First-principles data

orthorhombic SnClF (stannous chlorofluoride) in Pna2_1
functional: r2SCAN+rVV10
formation enthalpy: -1.84 eV per atom

monoclinic Ti3Se2S4 in C2/m
functional: r²SCAN
formation enthalpy: -1.43 eV per atom

rhombohedral Sc2(CN2)3 (scandium carbodiimide) in R-3c
functional: r²SCAN
formation enthalpy: -0.86 eV per atom

cubic CaPd2In in Fm-3m
functional: PBE
formation enthalpy: -0.65 eV per atom

monoclinic Cs2GeTe2S in C2/m
functional: r2SCAN+rVV10
formation enthalpy: -0.92 eV per atom

rhombohedral Cs2SrTa2O7 in R-3m
functional: r²SCAN
formation enthalpy: -2.84 eV per atom

rhombohedral In2SnGeSe2 in R3m
functional: r2SCAN+rVV10
formation enthalpy: -0.41 eV per atom

tetragonal KNaH2 in I4_1/amd
functional: HSE06+D3
formation enthalpy: -0.27 eV per atom

tetragonal ReCoSi in P4/nmm
functional: r²SCAN
formation enthalpy: -0.12 eV per atom

V2GaN in P63/mmc
functional: r²SCAN
formation enthalpy: -0.86 eV per atom

monoclinic Mg7H12F2 in C2/m
functional: HSE06
formation enthalpy: -0.70 eV per atom

orthorhombic SrCaTi2O6 in Pmn2_1, nonmagnetic calculation
functional: r²SCAN
formation enthalpy: -3.44 eV per atom

tetragonal SrCu2As2 in P4/nmm
functional: r²SCAN
formation enthalpy: -0.61 eV per atom

NaNbSe2 in P63/mmc
functional: HSE06
formation enthalpy: -1.17 eV per atom

orthorhombic WMoSe4 in Pmma
functional: r²SCAN
formation enthalpy: -0.68 eV per atom

orthorhombic PtGaSi in Pnma
functional: PBE
formation enthalpy: -0.53 eV per atom

tetragonal K2BaTi2N4 in I4_1/acd
functional: PBEsol
formation enthalpy: -0.96 eV per atom

RbCdF3 in I4/mcm
functional: r²SCAN
formation enthalpy: -2.71 eV per atom

trigonal Na3Sc(BO3)2 in P312
functional: r²SCAN
formation enthalpy: -2.59 eV per atom

tetragonal SrPd2H2 in I-4m2
functional: PBEsol
formation enthalpy: -0.45 eV per atom

hexagonal KGaSi in P6_3/mmc
functional: r²SCAN
formation enthalpy: -0.20 eV per atom

zinc-blende ZnPo
functional: r2SCAN+rVV10
formation enthalpy: -0.27 eV per atom

tetragonal CeSbN in P4/nmm
functional: r²SCAN
formation enthalpy: -1.26 eV per atom

cubic K4H3Cl in Pm-3m
functional: HSE06+D3
formation enthalpy: -0.75 eV per atom